When GeO6Sc2Ti (R3, no. 146) (under biaxial strain of +1% in the (0001) plane) is calculated with PET-OMAD-S+D3(BJ) (machine-learned potential), the cell volume per atom is 12 Å³/atom.
We ran DFT (PBEsol) on Ga3AlN2As2 (Cmm2) and found that its theoretical energy band gap is 0.0 eV.
We ran DFT (r2SCAN) on O8Ti3W (C2/m, no. 12) and found that its net magnetic moment μ is 0.2 μB per atom.
We ran DFT (PBEsol) on GaN4Sc3 (R-3m, no. 166) and found that its cell volume per atom is 11 Å³/atom.
We ran rev-vdW-DF2 on MoTe4W (P-6m2, no. 187) (under biaxial strain of -0.5% in the (0001) plane) and found that its strain perpendicular to the (0001) plane is 0.238 %.
When K2La2O7Sr3 (Immm, no. 71) ([100] axis strained by +2.4%, remaining dimensions unchanged) is calculated with DFT (PBEsol), the average nearest-neighbor distance ⟨d_NN⟩ is 2.418 angstrom, the shortest O nearest-neighbour distance is 2.305 angstrom and the maximum first-shell bond length around oxygen is 2.892 angstrom.
We ran SevenNet-0 (machine-learned potential) on Ga2Ni2Sn (P4/mbm) and found that its ΔE_f is -0.2 eV atom⁻¹.
We ran DFT (r2SCAN) on CaO2Sn (R3m, no. 160) and found that its theoretical energy band gap is 2.1 eV.